Simulation summary

(010)-oriented Ca1 Mg3 Zn1 surface [P21/m, #11], 8.5 Å slab by r²SCAN -> mean nearest-neighbor separation 2.819 angstrom, slab thickness d between the centres of the outermost atoms 6.332 angstrom, shortest interatomic distance 2.724 angstrom
(100)-oriented Hf2 Sc1 Zn9 surface [C2/m, #12], 8.4 Å slab by r²SCAN -> mean nearest-neighbor separation 2.575 angstrom, slab thickness d between the centres of the outermost atoms 6.864 angstrom, shortest interatomic distance 2.399 angstrom
(11-20)-oriented Cl2 K1 Tl1 surface [R3m, #160], 10.8 Å slab by HSE06 -> mean nearest-neighbor separation 3.032 angstrom, slab thickness d between the centres of the outermost atoms 9.100 angstrom, shortest interatomic distance 2.870 angstrom
(100)-oriented Ga2 La1 Sc2 surface [I4/mmm, #139], 4.4 Å slab by r²SCAN -> mean nearest-neighbor separation 2.658 angstrom, slab thickness d between the centres of the outermost atoms 2.482 angstrom, shortest interatomic distance 2.464 angstrom
(10-10)-oriented Al1 As3 Ga5 N3 surface [P31m, #157], 16.0 Å slab by r²SCAN -> mean nearest-neighbor separation 2.058 angstrom, slab thickness d between the centres of the outermost atoms 15.50 angstrom, shortest interatomic distance 1.868 angstrom
(110)-oriented Nb1 Ru3 Ta2 surface [P4/mmm, #123], 6.4 Å slab by r²SCAN -> mean nearest-neighbor separation 2.644 angstrom, slab thickness d between the centres of the outermost atoms 4.553 angstrom, shortest interatomic distance 2.584 angstrom
(100)-oriented Nb1 O4 V1 surface [Cmm2, #35], 6.6 Å slab by PBEsol -> mean nearest-neighbor separation 1.874 angstrom, slab thickness d between the centres of the outermost atoms 6.041 angstrom, shortest interatomic distance 1.766 angstrom
(11-20)-oriented La6 Nb1 O12 surface [R-3, #148], 10.2 Å slab by r²SCAN -> mean nearest-neighbor separation 2.186 angstrom, slab thickness d between the centres of the outermost atoms 9.609 angstrom, shortest interatomic distance 1.907 angstrom
(11-20)-oriented Co3 Mn3 Si2 surface [R3m, #160], 3.9 Å slab by r²SCAN -> mean nearest-neighbor separation 2.339 angstrom, slab thickness d between the centres of the outermost atoms 3.008 angstrom, shortest interatomic distance 2.240 angstrom
(11-20)-oriented Fe4 Mn3 surface [R3m, #160], 4.9 Å slab by PBEsol (remark: not the ground state; doubtful) -> mean nearest-neighbor separation 2.309 angstrom, slab thickness d between the centres of the outermost atoms 3.923 angstrom, shortest interatomic distance 2.278 angstrom
(010)-oriented Au1 Se5 Y6 surface [C2/m, #12], 6.1 Å slab by PBEsol -> mean nearest-neighbor separation 2.792 angstrom, slab thickness d between the centres of the outermost atoms 4.212 angstrom, shortest interatomic distance 2.716 angstrom
(110)-oriented O4 Ti1 V1 surface [Pmma, #51], 7.9 Å slab by PBEsol -> mean nearest-neighbor separation 1.792 angstrom, slab thickness d between the centres of the outermost atoms 7.154 angstrom, shortest interatomic distance 1.697 angstrom
(010)-oriented Ba2 Sn1 Zn1 surface [P21/m, #11], 9.6 Å slab by r²SCAN -> mean nearest-neighbor separation 3.091 angstrom, slab thickness d between the centres of the outermost atoms 7.463 angstrom, shortest interatomic distance 2.791 angstrom
(110)-oriented Co4 Mn1 surface [I4/m, #87], 3.9 Å slab by r²SCAN -> mean nearest-neighbor separation 2.321 angstrom, slab thickness d between the centres of the outermost atoms 2.635 angstrom, shortest interatomic distance 2.280 angstrom
(100)-oriented Ni3 V2 surface [Cmcm, #63], 19.0 Å slab by r²SCAN -> mean nearest-neighbor separation 2.441 angstrom, slab thickness d between the centres of the outermost atoms 17.81 angstrom, shortest interatomic distance 2.425 angstrom
(001)-oriented Al1 Co1 Ti1 surface [Cmcm, #63], 4.0 Å slab by r²SCAN -> mean nearest-neighbor separation 2.268 angstrom, slab thickness d between the centres of the outermost atoms 2.153 angstrom, shortest interatomic distance 2.213 angstrom
Ge1 P1 [R-3m, #166], 2D sheet, 2 ML by r2SCAN+D3(BJ) -> mean nearest-neighbor separation 2.336 angstrom, thickness t measured between outermost atomic centres 12.20 angstrom, average interlayer distance d 7.667 angstrom
ScZr4In [Cmmm], (010) surface, 7.1 Å film by r²SCAN -> mean nearest-neighbor separation 3.096 angstrom, slab thickness d between the centres of the outermost atoms 4.548 angstrom, shortest interatomic distance 3.096 angstrom
(11-20)-oriented Ir surface [R-3m, #166], 10.8 Å slab by r²SCAN -> mean nearest-neighbor separation 2.616 angstrom, slab thickness d between the centres of the outermost atoms 9.229 angstrom, shortest interatomic distance 2.581 angstrom
(110)-oriented Hf1 In4 Zr5 surface [P4/mmm, #123], 6.6 Å slab by r²SCAN -> mean nearest-neighbor separation 3.091 angstrom, slab thickness d between the centres of the outermost atoms 4.664 angstrom, shortest interatomic distance 3.009 angstrom
Al1 Co2 Ir1, (110) slab, ~7 Å thick, outermost Al replaced by Ag by PBEsol -> mean nearest-neighbor separation 2.490 angstrom, thickness t measured between outermost atomic centres 6.135 angstrom, minimum distance d_min from a substitution site to any atom in the rest of the slab 2.627 angstrom
(110)-oriented Pb1 S2 surface [Pa-3, #205], 9.7 Å slab by HSE06 -> mean nearest-neighbor separation 2.282 angstrom, slab thickness d between the centres of the outermost atoms 8.719 angstrom, shortest interatomic distance 2.063 angstrom
(010)-oriented Hg3 Se1 Te4 Zn2 surface [Imm2, #44], 4.4 Å slab by HSE06 -> mean nearest-neighbor separation 2.620 angstrom, slab thickness d between the centres of the outermost atoms 2.989 angstrom, shortest interatomic distance 2.515 angstrom
Ga3Bi [P63/mmc], (10-10) surface, 11.4 Å film by PBEsol -> mean nearest-neighbor separation 2.868 angstrom, slab thickness d between the centres of the outermost atoms 9.352 angstrom, shortest interatomic distance 2.804 angstrom
(100)-oriented Au4 Ce1 Zn2 surface [I4/mmm, #139], 10.4 Å slab by PBEsol -> mean nearest-neighbor separation 2.757 angstrom, slab thickness d between the centres of the outermost atoms 9.555 angstrom, shortest interatomic distance 2.641 angstrom
(10-11)-oriented Mg4 Zn3 surface [P63/m, #176], 7.7 Å slab by r²SCAN -> mean nearest-neighbor separation 2.672 angstrom, slab thickness d between the centres of the outermost atoms 7.007 angstrom, shortest interatomic distance 2.540 angstrom
Pd4CuSn [C2/m], (100) surface, 9.0 Å film by r²SCAN -> mean nearest-neighbor separation 2.669 angstrom, slab thickness d between the centres of the outermost atoms 6.951 angstrom, shortest interatomic distance 2.659 angstrom
(110)-oriented Cu4 Pd1 Pt5 surface [P4/mmm, #123], 3.9 Å slab by r²SCAN -> mean nearest-neighbor separation 2.611 angstrom, slab thickness d between the centres of the outermost atoms 2.029 angstrom, shortest interatomic distance 2.589 angstrom
(001)-oriented Cu1 Rb1 Te3 surface [C2/c, #15], 15.4 Å slab by r²SCAN -> mean nearest-neighbor separation 2.835 angstrom, slab thickness d between the centres of the outermost atoms 14.49 angstrom, shortest interatomic distance 2.552 angstrom
(101)-oriented tetragonal Cr2B surface, 6.5 Å slab by r²SCAN -> mean nearest-neighbor separation 2.084 angstrom, slab thickness d between the centres of the outermost atoms 5.066 angstrom, shortest interatomic distance 1.970 angstrom
(100)-oriented Ni6 Pt1 Zn2 surface [C2/m, #12], 7.6 Å slab by r²SCAN -> mean nearest-neighbor separation 2.424 angstrom, slab thickness d between the centres of the outermost atoms 6.301 angstrom, shortest interatomic distance 2.330 angstrom
Ba4Rh2AuZn [P-6m2], (11-20) surface, 11.3 Å film by r²SCAN -> mean nearest-neighbor separation 2.824 angstrom, slab thickness d between the centres of the outermost atoms 9.592 angstrom, shortest interatomic distance 2.434 angstrom